Calculated properties

GaN(10-10) (clean surface), F atom (bonded to Si, and to Ga of the surface; F-Si 1.92 Å, F-surface Ga 1.92 Å) of intact adsorbed SiF4, 1.01 nm⁻² coverage by r2SCAN ΔSCF on r2SCAN+rVV10 geometries (remark: not checked against measurements; partly dissociated, with a bond stretched by over 18%) => core-level F 1s binding-energy shift (relative to F bonded to Si in gaseous SiF4) -3.96 eV, initial-state part of the F 1s shift (relative to F bonded to Si in gaseous SiF4) -1.16 eV, final-state (screening) part of the F 1s shift (relative to F bonded to Si in gaseous SiF4) -2.80 eV